First-principles data

compound  space group  theory  mean atomic volume [Å³ per atom]
TaWNiCu  Pmmm  r²SCAN+rVV10  13.7